First-principles data

r2SCAN+rVV10 predicts that the LaCuOSe(102)/Ge(100) interface has a minimum interfacial distance of 2.50 Å and a dipole-induced potential shift at the interface of -0.927 eV.
r2SCAN+rVV10 with HSE06 band edges predicts that AlAs(110) deposited on HgCdTe₂(100) [zincblende (110)] has a VBO (AlAs − HgCdTe₂) of -0.345 eV and a CBO (AlAs − HgCdTe₂) of 1.20 eV.
r2SCAN+rVV10 gives a PtTeSe/Mo₀.₇₅W₀.₂₅Te₂ heterobilayer an E_bind of 16.8 meV/Å^2, a d_interlayer of 3.57 Å and an interface dipole (ID) of 0.328 eV.
r2SCAN+rVV10 with HSE06 band edges predicts that InSb(110) covered by Ag(110), lattice match 2 (remark: this method failed a lab check: a barrier's change between two metals on one substrate) has a barrier height ΦBp of 0.187 eV.
r2SCAN+rVV10 predicts that the hexagonal NbN(101̄2)/ZnAl₂O₄(100) interface, lattice match 3 (remark: this method failed a lab check: work of separation) has an ideal work of separation of 4.44 J/m^2.
HSE06 with spin-orbit coupling where it matters, over all directions gives Zn₂PN₃ (space group Cmc2₁) a me* of 0.35 m_0.
r2SCAN+rVV10 with HSE06 band edges predicts that Li₃NbO₄(100) deposited on LaSeF(101̄0) has a VBO (Li₃NbO₄ − LaSeF) of -2.21 eV and a CBO (Li₃NbO₄ − LaSeF) of 0.823 eV.
r2SCAN+rVV10 with HSE06 band edges gives Si(110) covered by NbSe₂(0001), lattice match 3 (remark: this method failed a lab check: a barrier's change between two metals on one substrate) a barrier height ΦBn of 0.173 eV and a barrier height ΦBp of 0.943 eV.
r2SCAN+rVV10 with HSE06 band edges gives P63mc CdSe(11-20) on F-43m BN(110) a VBO (CdSe − BN) of 1.14 eV and a CBO (CdSe − BN) of -3.20 eV.
r2SCAN+rVV10 with HSE06 band edges gives SiO₂(101) [I4̄2d] deposited on RuAl₂(111) a VBO (SiO₂ − RuAl₂) of -5.94 eV and a CBO (SiO₂ − RuAl₂) of 1.30 eV.
r2SCAN+rVV10 gives the Al(110)/cubic CuI(110) interface a minimum interfacial distance of 2.39 Å and a dipole-induced potential shift at the interface of -0.537 eV.
DFT-r2SCAN predicts that the (210) surface of FeCoB₂ (space group P2₁/m) has a WF of 5.15 eV.
r2SCAN+rVV10 predicts that I41/amd Sn(100) on Pnma TiB(210), fit 4 has an ideal work of separation of 2.28 J/m^2, a minimum interfacial distance of 2.32 Å and a junction contact potential of -0.143 eV.
r2SCAN+rVV10 predicts that the TaB₂(0001)/RuGa₂(001) interface has a minimum interfacial distance of 2.54 Å and a dipole-induced potential shift at the interface of 0.571 eV.
r2SCAN+rVV10 with HSE06 band edges gives P21/c La2SiO5(010) on P-3m1 CaMg2Sb2(0001) a VBO (La₂SiO₅ − CaMg₂Sb₂) of -4.15 eV and a CBO (La₂SiO₅ − CaMg₂Sb₂) of 0.916 eV.
DFT-r2SCAN gives the (310) surface of Ti₈W₇ (space group P4₂/mnm) a WF of 3.99 eV.
r2SCAN+rVV10 with HSE06 band edges gives I4/mmm Bi2O2Se(101) on Immm Na2PtO2(011) a VBO (Bi₂O₂Se − Na₂PtO₂) of -0.496 eV and a CBO (Bi₂O₂Se − Na₂PtO₂) of -2.74 eV.
DFT-r2SCAN predicts that the (101̄0) surface of Zr₅GaSn₃ (space group P6₃/mcm) has a WF of 4.34 eV.
DFT-r2SCAN predicts that the (110) surface of LaPtGe₂ (space group Cmcm) has a WF of 3.10 eV.
r2SCAN+rVV10 predicts that the Zr₂Se(010)/YVO₄(100) interface has a minimum interfacial distance of 2.05 Å and a dipole-induced potential shift at the interface of -0.623 eV.
DFT-PBEsol gives LaSnBi (space group Cmcm) a magnetization M of 0.00 Bohr magnetons per atom.
r2SCAN+rVV10 with HSE06 band edges predicts that AgScO₂(011̄2) covered by TaNi₂(001) (remark: this method failed a lab check: a barrier's change between two metals on one substrate) has a barrier height ΦBn of 1.05 eV and a barrier height ΦBp of 2.47 eV.
r2SCAN+rVV10 gives Pm-3m NdB6(111) on P-6m2 WC(10-11), fit 2 an ideal work of separation of 2.97 J/m^2, a minimum interfacial distance of 1.67 Å and a junction contact potential of -0.0491 eV.
r2SCAN+rVV10 gives the ZnAl₂Te₄(100)/hexagonal ZnS(101̄0) [4H polytype] interface an ideal work of separation of 0.152 J/m^2, a minimum interfacial distance of 2.84 Å and a dipole-induced potential shift at the interface of -0.528 eV.